[SevenNet-0 (machine-learned potential)] rhombohedral In2B25P27 [R3m], two widely spaced dopants: pair interaction energy E_int (negative values indicate attraction) = -0.054 eV